First-principles data

With HSE06 on r2SCAN+rVV10 geometries, we obtain for a substrate-free Hf0.5Zr0.5O2 film 6 cation layers thick, cut parallel to the (100) plane of the monoclinic P21/c crystal (Hf and Zr in alternate planes, with 1 × (O replaced by NH) on each face per 27 Å² cell) (remark: not checked against measurements; sensitive to the arrangement of H; the k-mesh can miss a band edge) a depth of the bulk conduction band minimum below the mean vacuum level of the two faces of 1.67 eV.